Simulation summary

* ZrTiCoSi2 in I-4m2, V_Co×, 25-atom cell, from the pure elements: SevenNet-0 (machine-learned potential) formation energy E_f 1.66 eV
* Nb2CN in P4/mmm: r2SCAN meta-GGA volume per atom 11.0 A^3/atom
* PtNiSi2 in Pmn2_1, Zn_Ni, 1 in 8: DFT-LDA substitution energy E_sub 2.00 eV
* PbGeSi6C6Sn2 in Pm: r2SCAN meta-GGA ΔHf 0.26 eV per atom
* KYF4 in R-3m: SevenNet-l3i5 (machine-learned potential) (remark: without LO-TO splitting) highest-frequency Γ mode without LO–TO splitting 443 cm⁻¹
* Cu2AlGaSe4 in I-4, Bi substituting for Se, 1 in 16: HSEsol computed width of the largest electronic gap close to EF 0.384 eV, computed HOMO-LUMO gap 0.000 eV; vs experimental value: undoped CuAl0.5Ga0.5Se2 (alloy): band gap 2.21 eV (single crystal, 10 K, from A exciton series, wavelength-modulated reflectivity)
* SiO2, (10-10) thin film, about 7 Å thick: revPBE conduction band minimum below the vacuum level 5.25 eV
* ordered PbCd1.5Hg0.5SeTe2 in Cm: DFT (PBEsol) ΔHf -0.33 eV per atom
* CoNiSbI(11-20) surface in P3m1, 7.8 Å film: DFT (PBE) E_vac − EF 4.12 eV
* ordered BaTe0.75Se0.25 in Pm-3m: PBE+D4 volume per atom 40.9 A^3/atom
* PdRu3 in Pm-3m, (111) surface, 8.7 Å film: r2SCAN+rVV10 surface energy 2.65 J m⁻²
* IrSi2, (111) film, about 10 Å thick, with Ge for the outermost Si: DFT (PBEsol) (remark: doubtful) E_vac − EF 4.63 eV